CdZnSeTe (R3m), (11-20) facet, 6.4 Å film | PET-OMat-S (machine-learned potential) | surface formation energy: 0.26 J m⁻²
Hf2S (P63/mmc), bromine replacing sulfur (Br_{S}), 1 in 8 | PET-OMat-S (machine-learned potential) | substitutional energy: 2.41 eV
AlIn2GaAs4 (P-42m) | DFT (r2SCAN) | unit-cell parameter a: 5.875 Å | lattice parameter c: 5.912 Å
wurtzite ZnS, neutral zinc monovacancy (V_{Zn}), 36-atom cell | DFT (PBE) | net spin magnetization integrated over the cell: 0.000 μB | highest spin magnetic moment among all atomic sites: 0.000 μB
tetragonal Mg2TiO4, fluorine replacing oxygen (F_{O}) (next to 3 Mg and 1 Ti), 1 in 16 | PBE+U | net spin magnetization integrated over the cell: 1 μB | highest spin magnetic moment among all atomic sites: 0.519 μB
gamma-TiCu (P4/nmm) | DFT (PBEsol) | N(E) within ~0.2 eV of EF: 0.598 states/eV per atom | average band velocity magnitude at EF: 3.828 10⁵ m/s
MnCoPdNi (Pmm2), (110) facet, 6.3 Å film | DFT (PBEsol) | N(E) within ~0.2 eV of EF: 0.956 states/eV per atom | spin polarization ratio near the Fermi energy: -61.62 % | highest spin magnetic moment among all atomic sites: 3.732 μB
CuAu-I Ga0.5Al0.5As | DFT-LDA | Γ-point frequency of the computational cell's topmost phonon branch: 373.9 cm⁻¹
vacancy-ordered double perovskite Cs2PbCl6 (Fm-3m), (110) facet, 11.5 Å film | DFT (PBE) | ionization potential (IP): 7.25 eV
TaWMoAsP2 (Cm) | DFT-LDA | heat of formation: -0.59 eV atom⁻¹
HfS2, chlorine replacing sulfur (Cl_{S}) in a sheet, 1 in 24 | DFT (PBE) (remark: doubtful) | net spin magnetization integrated over the cell: 0.250 μB | highest spin magnetic moment among all atomic sites: 0.013 μB
HfZrN2 (P-6m2), (11-20) surface, 4.7 Å film | DFT (PBEsol) | average nearest-neighbor distance ⟨dNN⟩: 2.098 Å | slab thickness between the outermost nuclei: 3.032 Å | shortest interatomic contact: 2.040 Å